Zr5Ti3N8 [P4/mmm] was studied in SevenNet-0 (machine-learned potential), where its shear modulus (VRH average) equals 110.2 GPa, its Hill-averaged Young's modulus equals 292.4 GPa, its c11 equals 437.4 GPa, its c12 equals 275.7 GPa, its c13 equals 164.5 GPa and its c33 equals 464.9 GPa.
Within r²SCAN, substitutional Cl on the S site in Cu2MgSiSSe3 [Cm] (1/4 substitution) is found to have a substitution energy E_sub of 1.11 eV.
Within HSE, BiSnFe2O6 [R3] (remark: not the ground state) is found to have an electronic density of states near the Fermi level (within about 0.4 eV) of 0.039 states/eV per atom, a spin polarization near EF of -100 % and a largest single-site spin moment (m_max) of 4.122 μB.
Within DFT-LDA, the (11-20) surface of K3Cl2I [P-3m1] (11.4 Å film) (remark: doubtful: it includes the strain energy of another functional's geometry) is found to have a specific surface energy of 0.29 J/m^2.